[transition-state theory on r2SCAN+rVV10] amorphous HfO2 surface with an OH density of 6.7 nm⁻², reaction [C4H9S]* + ZrCp(NMe2)3 → NMe2* + [C4H9S]Zr(C5H5)(NMe2)2 (ZrCp(NMe2)3 = (cyclopentadienyl)tris(dimethylamido)zirconium) at a full inhibitor layer of butanethiol (bound by BuSH + OH* → C4H9S* + H2O; 3.3 per nm²), 1.19 nm² slab cell, gas phase at 10 Pa (remark: not checked against measurements; from a constrained structure, not a true saddle; one patch of a glass that a learned potential made; with estimated vibrations): Ea(from adsorbed state, 250 °C) in the Arrhenius rate law = 1.25 eV, log10(A / s⁻¹) for the reaction from the adsorbed state at 250 °C = 9.7, log k (base 10, k in s⁻¹) for the surface reaction from the adsorbed state at 250 °C = -2.4, log10(k_−1/s⁻¹) for the reverse step at 250 °C = 3.9, base-10 logarithm of the reactive sticking coefficient, 250 °C = -14.7
[transition-state theory on optB88-vdW//r2SCAN+rVV10] clean TiN (100) facet, reaction [C8H17S]* + Ru(tmm)(CO)3 → [C8H17S]Ru(tmm)(CO)2* + CO (Ru(tmm)(CO)3 = tricarbonyl(trimethylenemethane)ruthenium) at a full inhibitor layer of 1-octanethiol (bound by OctSH → C8H17S* + ½ H2; 5.6 per nm²), 1.78 nm² slab cell, gas phase at 10 Pa (remark: not checked against measurements; a structure isn't fully relaxed; from a constrained structure, not a true saddle; the final products' energy is unknown; with estimated vibrations): log10(net TOF / s⁻¹) at 150 °C, without competing reactions = -139.7, log10(net TOF / s⁻¹) at 250 °C, without competing reactions = -113.5, log10(net TOF / s⁻¹) at 350 °C, without competing reactions = -95.6
[optB88-vdW//r2SCAN+rVV10] clean W(110), reaction MoCl5 → MoCl5* (between the inhibitors) at a full inhibitor layer of FC6H4NH2 (bound by FC6H4NH2 → C6H5NF* + ½ H2; 2.7 per nm²), 1.48 nm² surface unit cell (remark: not checked against measurements; the inhibitors move aside, over an unknown barrier): final-state energy with products adsorbed, relative to reactants at infinite separation = -3.66 eV
[r2SCAN+rVV10] methylated a-SiO2 representing SiOCH, with surface densities of 2.8 nm⁻² for Si-CH3 and 1.4 nm⁻² for OH, reaction O-H* + Cu(dmap)2 → O-Cu(dmap)* + Hdmap (Cu(dmap)2 = bis(1-dimethylamino-2-propoxo)copper), 1.45 nm² surface unit cell (remark: one patch of a glass that a learned potential made; the slab may have a lower form): zero-point energy correction to the transition-state energy relative to the separated reactants = 0.09 eV
[transition-state theory on r2SCAN+rVV10] clean Ru(0001), tetrakis(dimethylamido)hafnium adsorbed on a full inhibitor layer of phenol (bound by phenol → C6H5O* + ½ H2; 2.5 per nm²), less one molecule per cell,, 1.57 nm² slab cell, gas phase at 10 Pa (remark: not checked against measurements; with estimated vibrations): log10 of the equilibrium site occupancy (fraction of sites) by the intact molecule at 250 °C, neglecting reactions = -5.1